{"formula": "Co2NiGe", "sg": "P4/mmm", "xc": "DFT (r2SCAN)", "ΔHf [eV atom⁻¹]": -0.04}
{"formula": "NiRhTe", "sg": "No. 216", "xc": "RPA@PBEsol", "remark": "doubtful: it includes the strain energy of another functional's geometry", "ΔHf [eV atom⁻¹]": 0.00}
{"formula": "double perovskite Ca2LaTaO6", "xc": "MACE-MPA-0 (machine-learned potential)", "ΔHf [eV atom⁻¹]": -3.29}
{"formula": "Zr3W3Ir2", "sg": "No. 25", "xc": "r2SCAN+SOC", "remark": "doubtful: it includes the strain energy of another functional's geometry", "ΔHf [eV atom⁻¹]": -0.25}
{"formula": "AgSn2Sb", "sg": "No. 123", "xc": "BEEF-vdW", "ΔHf [eV atom⁻¹]": 0.15}
{"formula": "KSrBi", "sg": "No. 129", "xc": "DFT-PBEsol", "ΔHf [eV atom⁻¹]": -0.67}
{"formula": "LiBaOH", "sg": "No. 129", "xc": "hybrid DFT (HSE06)", "remark": "doubtful: it includes the strain energy of another functional's geometry", "ΔHf [eV atom⁻¹]": -1.58}
{"formula": "Cu3Pb", "sg": "No. 59", "xc": "DFT (r2SCAN)", "ΔHf [eV atom⁻¹]": 0.17}
{"formula": "Sc4Co2PdZn", "sg": "No. 166", "case": "in the ferromagnetic phase", "xc": "DFT-PBEsol", "ΔHf [eV atom⁻¹]": -0.47}
{"formula": "HfCrCN", "sg": "P3m1", "xc": "DFT (r2SCAN)", "remark": "not the ground state; doubtful", "ΔHf [eV atom⁻¹]": -0.47}
{"formula": "GaB2Sb3", "sg": "No. 44", "xc": "optB88-vdW", "remark": "doubtful: it includes the strain energy of another functional's geometry", "ΔHf [eV atom⁻¹]": 0.29}
{"formula": "Ca2PdAu3In2", "sg": "No. 156", "xc": "vdW-DF3-opt2", "remark": "doubtful: it includes the strain energy of another functional's geometry", "ΔHf [eV atom⁻¹]": -0.65}